crystal; space group; system; measured; theory; result
CrB-type tantalum monoboride; -; -; -; PBEsol, harmonic; "lowest optical phonon at Γ (negative if imaginary) by PBEsol 168 cm⁻¹; highest phonon at Γ without the LO shift by PBEsol 607 cm⁻¹; lowest phonon among the waves that double the cell (negative if imaginary) by PBEsol 131 cm⁻¹; most imaginary phonon (negative, or 0 if there is none) by PBEsol 0 cm⁻¹; top of the phonon spectrum by PBEsol 685 cm⁻¹; mean phonon frequency by PBEsol 377 cm⁻¹"
KNaAuSb; Pmmn; -; -; hybrid DFT (HSE06); "calculated least direct gap 1.10 eV; calculated band gap with spin-orbit coupling 0.99 eV"
Hg5Se4S; R3m; -; -; r²SCAN+rVV10; "density 7.93 g/cm³; energy above competing phases 32 meV/atom; cohesive energy 1.98 eV/atom; states at Fermi level 0.01 per eV per atom"
Gd4Al4O11; Pm; -; -; DFT (r2SCAN); "largest atomic moment 6.88 μB; magnetisation 0.00 T; lead of parallel spins over the best other order -3 meV per magnetic atom"
TlGe2Te3; P-31m; (2-1-12) face; -; r²SCAN+rVV10; surface energy 0.3 J/m²
Ni3CdZn2Al12; I4/mcm; -; -; DFT (r2SCAN); calculated band gap 0.0 eV
LiZn3AlO8H8Br4Cl2; P1; -; -; r²SCAN+rVV10 with independent particles and HSE06's gap, at 589 nm; birefringence at 589 nm, if that lies below the direct gap 1.197
Cs3(P2O2F10)(PF6); P-1; -; -; r²SCANh; calculated band gap 6.2 eV
TaWSi4; P4/nmm; -; -; DFT (r2SCAN); formation energy -0.3 eV per atom
NaCaWReO8; I-4; -; -; an optimally tuned hybrid (PBE-based, with a spin-orbit correction); calculated excess of the least direct gap over the band gap, by the optimally tuned hybrid 0.05 eV
D022 TaNi3; I4/mmm; -; -; DFT (r2SCAN); magnetic moment 0.0 μB per atom
Cu2TiSe3; Pmmn; temperature: 600, bands: hse06, carriers: holes, doping: 19; -; phonons at Γ and the response to a field (r²SCAN+rVV10); "static permittivity, as AMSET was given it 10.1; polar phonon's effective energy 32 meV"
Pb3Bi2Te6; P3112; -; -; derived from perturbation theory for the dielectric response (r²SCAN); "mean Born charge of Bi 8.25 e; largest principal refractive index 5.28"
BaGaSi5; Pnma; -; -; r²SCAN, from the Fermi surface; mean plasma frequency 3.47 eV
TaRe5Te8; P1; (001) face; -; r²SCAN+rVV10; surface energy 0.4 J/m²
RbCu3O2; P-3m1; temperature: 300; -; Boltzmann equation in PET-MAD, on a structure that the potential relaxed and DFT didn't; "share of the lattice thermal conductivity that is tunnelling between modes at 300 K by the Boltzmann equation in a learned potential 15.15 %; share of the heat-carrying phonons' scattering that is by four-phonon collisions at 300 K by the Boltzmann equation in a learned potential 19.0 %; free path beyond which half of the heat is carried at 300 K by the Boltzmann equation in a learned potential 2.4 nm; lattice thermal conductivity along a at 300 K by the Boltzmann equation in a learned potential 1.45 W/(m K); lattice thermal conductivity along b at 300 K by the Boltzmann equation in a learned potential 1.45 W/(m K); lattice thermal conductivity along c at 300 K by the Boltzmann equation in a learned potential 0.54 W/(m K)"
Mg2InH; P4/nmm; -; -; DFT (r2SCAN); bulk modulus 48 GPa
magnesium thioaluminate; Fd-3m; temperature: 300; -; Boltzmann equation in r²SCAN+rVV10; "mean lattice thermal conductivity in r2SCAN with dispersion forces at 300 K 11.1 W/(m K); lattice thermal conductivity in its worst direction at 300 K by the Boltzmann equation in r2SCAN 11.14 W/(m K); ratio of the best direction's lattice thermal conductivity to the worst's at 300 K by the Boltzmann equation in r2SCAN 1.00; mean width of the phonons, as a share of their frequency, at 300 K by the Boltzmann equation in r2SCAN 1.33 %; share of the lattice thermal conductivity that is tunnelling between modes at 300 K by the Boltzmann equation in r2SCAN 5.79 %"
GeSb4Te4; P-3m1; -; -; r²SCAN+D4; mean ε2 of the transitions between bands from 800 to 2500 nm 42.5
NaCa2Bi3; P-62m; -; -; rev-vdW-DF2; volume 35 Å³ per atom
Cd2OSe; I-42d; -; -; DFT (r2SCAN); bulk modulus 75 GPa
Hg2Cd; Pnnm; (111) face; -; DFT (r2SCAN); work function 4.1 eV
HfTaC2; I41/amd; -; -; r²SCAN, with independent particles; "film's extinction coefficient k at 193 nm 2.14; film's refractive index n at 193 nm 2.01; thickness for an optical density of 3 at 193 nm 49 nm"
lead molybdate; P21/c; -; PbMoO4 (scheelite type, I41/a): bulk modulus = 64 GPa (high-pressure unit-cell compression); DFT (r2SCAN); bulk modulus 37 GPa